Calculated properties

compound  symmetry  method  result  experiment
Co2AlO4  Imma  r²SCAN  ρ 5.28 g/cc; signed distance to the hull of all other phases (positive above) 0 meV/atom; cohesive energy E_c 5.53 eV atom⁻¹  -
YCo9Si2  I41/amd  r²SCAN  ρ 7.65 g/cc; signed distance to the hull of all other phases (positive above) 96 meV/atom; cohesive energy E_c 4.89 eV atom⁻¹; DOS(E_F) 0.70 per eV per atom  -
Cu3CdO4  Pm-3n  r2SCAN+U  ρ 7.13 g/cc; signed distance to the hull of all other phases (positive above) 58 meV/atom  -
Ti2WIn  P4/mmm  r²SCAN  ρ 9.41 g/cc; signed distance to the hull of all other phases (positive above) -32 meV/atom; cohesive energy E_c 5.15 eV atom⁻¹; DOS(E_F) 0.60 per eV per atom  -
AgHgSF  Pmma  r²SCAN  ρ 7.37 g/cc; signed distance to the hull of all other phases (positive above) 9 meV/atom; cohesive energy E_c 2.54 eV atom⁻¹  -
BaSiN2  Cmce  r2SCAN+rVV10  ρ 5.33 g/cc; signed distance to the hull of all other phases (positive above) -134 meV/atom; cohesive energy E_c 5.61 eV atom⁻¹  -
CsGa3(SeO3)2F6  P63mc  r2SCAN+rVV10  ρ 4.53 g/cc; signed distance to the hull of all other phases (positive above) -18 meV/atom; cohesive energy E_c 4.27 eV atom⁻¹  -
ZrMo3N4  Pm-3m  PBEsol  ρ 8.74 g/cc; signed distance to the hull of all other phases (positive above) 317 meV/atom; DOS(E_F) 0.70 per eV per atom  -
BaPdGa  P213  r²SCAN  ρ 6.36 g/cc; signed distance to the hull of all other phases (positive above) -33 meV/atom; cohesive energy E_c 3.70 eV atom⁻¹; DOS(E_F) 0.64 per eV per atom  -
Ti8C2N3  C2/m  r²SCAN  ρ 4.84 g/cc; signed distance to the hull of all other phases (positive above) 30 meV/atom; cohesive energy E_c 6.48 eV atom⁻¹; DOS(E_F) 0.51 per eV per atom  -
MgCr2B6  Immm  r²SCAN  ρ 3.99 g/cc; cohesive energy E_c 5.33 eV atom⁻¹; DOS(E_F) 0.37 per eV per atom  -
Ba2Ag3InSn4  P-4m2  r²SCAN  ρ 7.16 g/cc; signed distance to the hull of all other phases (positive above) 0 meV/atom; cohesive energy E_c 3.24 eV atom⁻¹; DOS(E_F) 0.43 per eV per atom  -
Y3GaN  Pm-3m  r²SCAN  ρ 5.48 g/cc; signed distance to the hull of all other phases (positive above) -15 meV/atom; cohesive energy E_c 5.12 eV atom⁻¹; DOS(E_F) 0.37 per eV per atom  -
Ca2PF  I41/amd  r²SCAN  ρ 2.56 g/cc; signed distance to the hull of all other phases (positive above) 169 meV/atom; cohesive energy E_c 4.37 eV atom⁻¹  -
MgCd2Te3  Cc  r2SCAN+rVV10  ρ 5.11 g/cc; signed distance to the hull of all other phases (positive above) 1 meV/atom; cohesive energy E_c 2.67 eV atom⁻¹  -
Dy3Al4  P-4m2  r²SCAN  ρ 5.88 g/cc; signed distance to the hull of all other phases (positive above) 209 meV/atom; DOS(E_F) 0.68 per eV per atom  -
Sr3MoN4  C2/c  r²SCAN  ρ 4.58 g/cc; signed distance to the hull of all other phases (positive above) -67 meV/atom; cohesive energy E_c 4.90 eV atom⁻¹  -
CoTe  P63/mmc  r²SCAN  ρ 8.30 g/cc; signed distance to the hull of all other phases (positive above) 86 meV/atom; cohesive energy E_c 3.54 eV atom⁻¹; DOS(E_F) 0.31 per eV per atom  density 8.77 g/cm³ (B8)
In3SbTe2  P-3m1  r2SCAN+rVV10  ρ 6.92 g/cc; signed distance to the hull of all other phases (positive above) 52 meV/atom; cohesive energy E_c 2.93 eV atom⁻¹; DOS(E_F) 0.24 per eV per atom  -
Pt2CuSi4  R-3m  r²SCAN  ρ 8.67 g/cc; signed distance to the hull of all other phases (positive above) 78 meV/atom; cohesive energy E_c 5.17 eV atom⁻¹; DOS(E_F) 0.33 per eV per atom  -
RaZr2O5  C2/m  r²SCAN  ρ 6.53 g/cc; signed distance to the hull of all other phases (positive above) 77 meV/atom; cohesive energy E_c 6.91 eV atom⁻¹  -
α-ZnSO4  -  r²SCAN  ρ 3.91 g/cc; signed distance to the hull of all other phases (positive above) -50 meV/atom; cohesive energy E_c 4.20 eV atom⁻¹  density 3.883 g/cm³ (zinkosite, 298 K), cohesive energy 2389 kJ/mol, or 4.1267 eV per atom (standard enthalpy of atomisation at 298 K)
SiS  Pnma  r2SCAN+rVV10  ρ 2.59 g/cc; signed distance to the hull of all other phases (positive above) 448 meV/atom; cohesive energy E_c 4.06 eV atom⁻¹; DOS(E_F) 0.04 per eV per atom  SiS (phase not stated): density 1.853 g/cm³ (288 K)
PtSi  P213  r²SCAN  ρ 12.35 g/cc; signed distance to the hull of all other phases (positive above) 237 meV/atom; cohesive energy E_c 5.63 eV atom⁻¹; DOS(E_F) 0.11 per eV per atom  PtSi (Pnma): density 12.4 g/cm³ (300 K)